Computed values

An O atom (bonded to 1 In and 2 Ga; 3.29 Å from the defect) at an O vacancy holding one H (charge +1; as H on metal; the missing O was bonded to 1 In and 2 Ga; nearest metals Ga at 1.7 Å, Ga at 1.8 Å, In at 2.6 Å, Ga at 3.3 Å and In at 3.7 Å) in amorphous In-Ga oxide (In:Ga = 1:5) was studied in DFT-r2SCAN (remark: such values missed their lab check; a learned potential made the glass), where its ¹⁷O QCC (C_Q) equals 6.15 MHz and its EFG asymmetry parameter η equals 0.41.
Cu_La in hexagonal La2O3 (charge +2, spin 1, about C1 symmetry, nucleus: La with 7 O at 2.33 to 2.78 Å, 2.78 Å from the atom with the most spin, mean of 2 alike) was studied in DD-PBE0 on HSE06 geometries (remark: a lower, rearranged state exists), where its net unpaired spin inside the atomic Voronoi polyhedron equals -0.004 electrons.
Diffusion of interstitial chlorine in MoP in P-6m2, hexagonal (Cl kicks out P and occupies its site en route, parallel to [001], the direction of fastest transport, in 1 bar Cl2, dilute-solution approximation, ignoring compound precipitation) was studied in r²SCAN + harmonic transition-state theory (remark: not checked against measurements; the small cell strains the saddle, raising its energy; one saddle of the network is mostly a move of host atoms, with an assumed prefactor; reaching this path from the most stable site may cost more), where its log10 permeability in atoms/(m·s) at 100 °C equals -105.3, its log10 permeability in atoms/(m·s) at 400 °C equals -50.4 and its log10 permeability in atoms/(m·s) at 800 °C equals -24.9.
the reduction of aqueous [WOF3(H2O)2] by one electron and one H⁺ to give [WF3(OH)(H2O)2] was studied in ωB97M-V/C-PCM//B3LYP-D4 with no outer waters (remark: the same calculation in ωB97M-V/SMD missed its lab check), where its standard reduction potential vs. SHE equals -0.74 V.
CH3CH(CH3)NCHCHNC(CH3)CH3 on the Ni/Si-terminated NiSi(010) surface (b < a < c setting) was studied in RPBE//rev-vdW-DF2 (remark: the same calculation in rev-vdW-DF2 missed its lab check; may include a sideways shift of the top layer, which this method favours), where its reaction energy to form it from the gases CH4, NH3 and H2 equals 8.96 eV.
The band of the C-H stretch of CH3 bonded to N (one mode per cell) at the reacting site after the step B-O-H* + Hf(NMe2)4 → B-O-Hf(NMe2)3* + HNMe2 (earlier: BCl3 binds at O-H and loses Cl as HCl, then H2O replaces the grafted group's Cl with OH, releasing HCl (twice)) on (101)-oriented alpha-cristobalite SiO2 with 4.9 Q3 Si-OH surface sites per nm² (cell area 1.6 nm²) was studied in r²SCAN+rVV10 (remark: the product may have lower forms), where its mean length of the bonds involved in the stretch equals 1.099 Å and its interatomic force constant along the bond axis, from the Cartesian Hessian equals 28.1 eV/Å².
dissociation of adsorbed Si2Cl6 into 2 adsorbed SiCl3 on the Si-terminated CoSi2(111) surface precovered with 8.1 Cl per nm² (surface cell area 1.12 nm²) was studied in harmonic transition-state theory on optB88-vdW//rev-vdW-DF2 (remark: the same calculation in rev-vdW-DF2 missed its lab check on clean surfaces' barriers; the surface itself rearranges; the barrier may be too high, as the path starts above the reactants' lowest state; the layer rearranges into a higher form than its reference, and a lower one may exist; only an estimate, as no saddle converged; may be too fast, as any rise to the separated fragments isn't counted; further bonds break past the saddle), where its base-10 logarithm of the forward reaction rate constant in s⁻¹ at 200 °C equals -50.7, its base-10 logarithm of the forward reaction rate constant in s⁻¹ at 300 °C equals -39.8 and its base-10 logarithm of the forward reaction rate constant in s⁻¹ at 400 °C equals -32.1.
one Ir atom filling a monovacancy 4.0 Å beneath the Rh(110) surface was studied in BEEF-vdW on rescaled rev-vdW-DF2 geometries (remark: the same calculation in rev-vdW-DF2 missed its lab check on pure metals), where its substitution energy E_sub (Ir on the Rh site, elemental solid reference states) equals -0.04 eV and its segregation energy relative to the equivalent site 5.2 Å below the surface (negative if this site is favored) equals 0.00 eV.